DFT results

CsLiO2 (C2/c) | r2SCAN | mean distance from the Li site to its 4 nearest neighbours: 1.866 Å
LiAgSiSSe<sub>2</sub> (P2<sub>1</sub>) | HSE06 | mean distance from the Li site to its 4 nearest neighbours: 2.539 Å